DFT results

Calculations on Ca replacing Ba in barium strontium magnesium oxide Ba2SrMgO (No. 123) (1 out of 12) with PET-OMAD-S (machine-learned potential) yield a substitutional energy of -0.12 eV.
With r2SCAN+D3(BJ)-ATM, we obtain for P substituting for O (site 1 of 2) in ramsdellite TiO2 (Pnma) (1 in 16) a substitutional energy of 6.94 eV.
With MACE-MPA-0 (machine-learned potential), we obtain for C replacing N in magnesium lanthanum nitride MgLa4N (No. 2) (1 out of 6) a substitutional energy of 2.46 eV.
Calculations on Cd replacing Si in wurtzite-stannite ZnCu2SiS4 (1 out of 4) with r2SCAN+D4+SOC yield a substitutional energy of 1.76 eV.
With OFR2, we obtain for Ta substituting for Y (next to 12 Si) in Y2RhSi3 (P63/mmc) (1 in 8) (remark: doubtful: it includes the strain energy of another functional's geometry) a substitutional energy of 2.77 eV.
Calculations on Li replacing Zn (site 3 of 4) in beryllium zinc telluride BeZn4Te5 (No. 160) (1 out of 16) with SevenNet-l3i5 (machine-learned potential) yield a substitutional energy of -0.34 eV.
With GGA-PBEsol, we obtain for As replacing Se (next to 3 Ag, 1 Bi and 2 Sb) in BiAg2SbSe4 (No. 74) (1 out of 16) a substitutional energy of 0.71 eV.
Calculations on As replacing Si in chromium manganese iridium silicide CrMnIrSi (No. 216) (1 out of 8) with r²SCAN yield a substitutional energy of 1.50 eV.
Calculations on W replacing Nb (site 2 of 2) in Nb3Ti5CN7 (No. 8) (1 out of 6) with MACE-MPA-0 (machine-learned potential) yield a substitutional energy of 1.49 eV.
With r²SCAN, we obtain for Mg replacing Ga in indium gallium zinc oxide InGaZnO4 (No. 160) (1 out of 4) (remark: doubtful) a substitutional energy of 0.20 eV.
Calculations on In replacing Sb in A15 V3Sb (No. 223) (1 out of 8) with BEEF-vdW (remark: doubtful: it includes the strain energy of another functional's geometry) yield a substitutional energy of 1.58 eV.
With SOGGA, we obtain for Y substituting for Hf in Hf2Ge (I4/mcm) (1 in 16) (remark: doubtful: it includes the strain energy of another functional's geometry) a substitutional energy of 0.74 eV.
With TPSS, we obtain for Zr replacing Sc in yttrium scandium nitride YSc2N3 (No. 164) (1 out of 8) (remark: doubtful: it includes the strain energy of another functional's geometry) a substitutional energy of -0.39 eV.
With LDA, we obtain for Zn replacing Mg (4-fold site) in magnesium germanide Mg2Ge (No. 157) (1 out of 18) (remark: doubtful: it includes the strain energy of another functional's geometry) a substitutional energy of 0.40 eV.
With r²SCAN, we obtain for Ta replacing Ti (site 1 of 5) in TiAl intermetallic (No. 156) (1 out of 20) a substitutional energy of 0.33 eV.
With r²SCAN, we obtain for Si replacing P (site 3 of 4) in In4P2AsSb (No. 8) (1 out of 8) a substitutional energy of 1.59 eV.